Computed values

## KZn2BO3Cl2 in R32, #155, +1.5% biaxial strain in the (0001) plane
SevenNet-l3i5 (machine-learned potential) results
volume per atom: 21.8 Å^3/atom

## SiH3Br in Cmc21, at 1 GPa
GW (G0W0@PBE) results
theoretical Eg: 7.21 eV

## zirconium rhodium boride (Zr2Rh6B) in Fm-3m, #225
r2SCAN results
volume per atom: 14.3 Å^3/atom

## Mo-Ni compound Mo3Ni in Pm-3n, #223
PBEsol results
heat of formation: 0.02 eV/atom